Computed values

We ran r²SCAN with spin–orbit coupling on conduction-band electrons in tetragonal Ba5Bi2OSe in No. 123 (remark: The undoped crystal's own electrons and holes change the coefficient by 10 μV/K or more up to 10¹⁸ per cm³ at 600 K and up to 10¹⁹ at 900 K, and the second set's often at heavier doping and lower temperature too. Those values, of which some even have their sign reversed, hang on the gap, and on giving electrons and holes the same relaxation time. r2SCAN usually makes a gap too narrow. HSE06 gives these bands a gap of 0.44 eV) and found that its 900 K Seebeck coefficient when doped to 1e+18 carriers per cubic centimeter is 25 uV/K.
We ran r2SCAN meta-GGA on tetragonal intermetallic Ta2Co2Au in No. 127 and found that its main component Vzz of the EFG tensor at Au is 23.1 ×10²¹ V/m², its asymmetry parameter η of the Au EFG tensor is 0.00, its unsigned quadrupole coupling constant (QCC) of Au is 305 MHz and its highest Au NQR frequency is 153 MHz.
We ran r²SCAN+rVV10 with HSE06 band edges on Sn(100)/ML Bi2Se3 (remark: this method failed a lab check: a barrier's change between two contacts, against spectra) and found that its Schottky barrier Φn is -0.883 eV.
We ran r²SCAN+rVV10 on I41md NbAs(001) on Fd-3m ScNi2(100) (remark: the work of separation and contact potential missed their lab checks) and found that its work per unit area to separate the interface into two free surfaces is 2.61 J/m² and its Φ(film) − Φ(substrate) is 0.58 eV.
When a-Ti0.8B0.2O1.63N0.18/SiGe is calculated with r2SCAN meta-GGA (remark: a learned potential made the glass; this method failed its lab check), the density ρ of the insulating film is 2.950 g/cm^3 and the ε_inf (insulator) is 4.267.
We ran r²SCAN+rVV10 on rhombohedral YCl (yttrium chloride) in No. 166 and found that its Y 4d electron count per atom (filled states) is 1.8, its occupied Y 4d band centre relative to the VBM is -1.81 eV, its Cl 3p electron count per atom (filled states) is 5.4 and its occupied Cl 3p band centre relative to the VBM is -5.33 eV.
When a W-on-Lu antisite defect (WLu) in rhombohedral Lu6WO12 (lutetium tungsten oxide) in No. 148 is calculated with HSE06 hybrid DFT (remark: further charges may be stable), the trap level Et − Ev (+2/+1) is 3.22 eV and the trap depth Ec − Et (+2/+1) is 1.10 eV.
When triclinic AuSiF6 in No. 2 (absolute temperature 300 K) is calculated with r²SCAN+rVV10, the median mean free path of heat carriers is 14 nm and the median lifetime of the phonons responsible for heat conduction is 6.4 ps.
We ran r²SCAN with spin–orbit coupling on orthorhombic K2MnS2 (potassium manganese sulfide) in No. 72 and found that its Mn orbital moment for magnetization along the b axis is 0.006 μB and its orbital moment μL of Mn for spins parallel to the a axis is 0.006 μB.
When Y3Zr3IrTe2 in P-62m is calculated with r2SCAN meta-GGA, the main component Vzz of the EFG tensor at Ir is 24.9 ×10²¹ V/m², the asymmetry parameter η of the Ir EFG tensor is 0.00, the unsigned quadrupole coupling constant (QCC) of Ir is 492 MHz and the highest Ir NQR frequency is 246 MHz.
We ran r²SCAN+U shifted to the HSE06 gap on triclinic SrFe(CO3)2 in No. 2 and found that its direct absorption onset at α = 1 μm⁻¹ is 4.23 eV, its calculated absorption onset relative to the band gap is 0.28 eV and its direct absorption onset at α = 10 μm⁻¹ is 6.31 eV.
When a-B10Mo31W59 is calculated with r2SCAN meta-GGA (remark: a learned potential made the glass), the tensile modulus is 173.947 GPa.
We ran r²SCAN with HSE06 band edges on O-site S (SO) in tetragonal Sr3O(CO4) in No. 140 (16l Wyckoff site, x = 0.12, y = 0.62, z = 0.33) and found that its trap level Et − Ev (+3/+2) is 0.62 eV.
When YS2 in C2/m is calculated with r2SCAN meta-GGA, the hole polaron effective mass is 1.6 mₑ.
When an Ag(001) coating on TiO2(100) (rutile structure) is calculated with r²SCAN+rVV10 (remark: this method failed a lab check: a work of adhesion's change between two substrates), the reversible work per unit area to separate the interface into two free surfaces is 0.69 J/m², the work of adhesion (capped at twice the metal surface energy) is 0.69 J/m² and the angle of contact is 118 deg.
We ran r2SCAN meta-GGA on rhombohedral Mg2SbSe in No. 166 and found that its visible light transmission (VLT) through a 10 nm film is 56 %.